zinc-blende SiGe (space group F-43m) by GFN1-xTB (tight binding) → computed bandgap 0.34 eV; vs experiment: Si0.5Ge0.5 (alloy, amorphous): optical gap 1.43 eV (film, hydrogenated a-Si,Ge:H, about 50 at.% Ge, magnetron sputtered, Tauc plot)
PtPdF$_{8}$ (space group C2, No. 5), (100) surface, 10.1 Å thick film by DFT (PBE) → surface energy γ 0.41 J/m2
Mn$_{3}$Pt (space group P6$_{3}$/mmc, No. 194), (0001) surface, 4.0 Å thick film by DFT (PBEsol) (remark: doubtful: it includes the strain energy of another functional's geometry) → surface energy γ 2.84 J/m2
SnBiSbTe$_{4}$ (space group R3m, No. 160) by DFT (LDA) (remark: doubtful: it includes the strain energy of another functional's geometry) → ΔH$_{f}$ -0.18 eV per atom
Li2VAlO4 (space group Pmmn), (100) surface, 8.1 Å film by DFT (PBEsol) → conduction band minimum below the vacuum level 2.37 eV
Li$_{2}$ZnSi$_{3}$ (space group P3m1, No. 156) by DFT (PBE) → atomic volume 15.7 A^3/atom
ordered ZrAs$_{1.25}$P$_{0.75}$ (space group Pm, No. 6), point defect $\mathrm{Sb_{As}}$ (site 3 of 5), 20% Sb doping by MS2 → electronic DOS in a window of about ±0.4 eV centered on the Fermi energy 0.179 states/eV per atom
ZrPtSn (space group F-43m), (110) surface, 6.8 Å film by DFT (PBE) → work function 4.20 eV
MoRuAl$_{4}$ (space group Cmmm, No. 65), point defect $\mathrm{Zn_{Al}}$ (next to 9 Al, 2 Mo and 3 Ru), 1 out of 24 by DFT (PBE) → electronic DOS in a window of about ±0.4 eV centered on the Fermi energy 0.831 states/eV per atom
ScYSi$_{2}$O$_{7}$ (space group C2, No. 5), point defect $\mathrm{v_{Si}}^{0}$, pure-element reservoirs, 33-atom supercell by PET-OMat-S (machine-learned potential) → E$_{form}$ 14.75 eV
Na$_{2}$AgCu$_{3}$Cl$_{6}$ (space group P31m, No. 157) by PBE+D4 → conduction-band effective mass 0.29 m0
fcc nickel, (001) surface, 10.6 Å thick film by DFT (PBE) → work function 4.92 eV; vs experiment: work function 5.22 eV ((001) face)